DFT results

DFT (PBEsol) predicts that ordered Ga<sub>0.6</sub>Al<sub>0.4</sub>P<sub>0.2</sub>Sb<sub>0.8</sub> [R3m, #160] has an elastic constant C<sub>33</sub> of 114.4 GPa, an elastic constant C<sub>44</sub> of 27.91 GPa, a Poisson's ratio (Voigt–Reuss–Hill average) of 0.267, an empirically estimated Vickers hardness of 4.665 GPa, a polycrystalline P-wave velocity of 4.506 km/s and a v<sub>t</sub> (polycrystal) of 2.540 km/s.
r²SCAN+SOC predicts that Pd substituting for Sn in NiAs-type SnCu [P63/mmc] (6.25% Pd) has a density of states N(E) averaged over approximately E<sub>F</sub> ± 0.4 eV of 0.336 states/eV per atom.
HSE06 hybrid DFT gives the (110) facet of cesium hexachloroselenate [Fm-3m, #225] (thickness t = 10.9 Å) an electron affinity χ of 3.58 eV.
r²SCANh gives Mn<sub>2</sub>Sc<sub>2</sub>O<sub>7</sub> [Fd-3m, #227] a calculated widest gap in the density of states around E<sub>F</sub> of 2.836 eV, a calculated energy gap between occupied and unoccupied states of 2.836 eV and a max. atomic spin moment m<sub>s</sub> of 2.730 μ_B.
PET-OMat-S (machine-learned potential) gives ditantalum silicide [Pnma, #62] a mean atomic volume of 16.5 Å³/atom.
r²SCAN+SOC gives a neutral tantalum vacancy (site 2 of 5) in VTa<sub>5</sub>C<sub>3</sub> [P3m1, #156] (supercell of 36 atoms) a density of states N(E) averaged over approximately E<sub>F</sub> ± 0.4 eV of 0.337 states/eV per atom.
HSE06 hybrid DFT predicts that TlCs<sub>2</sub>Cl<sub>5</sub> [I4mm, #107] has a unit cell dimension a of 7.918 Å, a unit cell dimension c of 9.853 Å, a ρ<sub>calc</sub> of 3.481 g/cc, a mean nearest-neighbour distance of 2.802 Å and an average distance d<sub>avg</sub> from Cs to the 10 nearest atoms of 3.790 Å.
r²SCAN+D3(BJ) gives the (010) surface of Cs2K2OsO4 [C2/m] (9.6 Å film) an electron affinity χ of 2.05 eV.